Simulation summary

DFT (r2SCAN) run on a-InGaZnO4 at a low density of 5.53 g/cm³, Zn atom (bonded to 4 O; 3.84 Å from the defect) at interstitial H (charge -1; as H on metal; nearest metals Ga at 1.7 Å, Zn at 1.8 Å, Zn at 2.1 Å, Zn at 3.3 Å and Ga at 3.7 Å) (remark: such values missed their lab check; a learned potential made the glass; usually not the lowest form at this charge; includes a lasting rearrangement of the glass) finished: nuclear quadrupole coupling constant C_Q of ⁶⁷Zn = -26.4 MHz, EFG tensor asymmetry = 0.55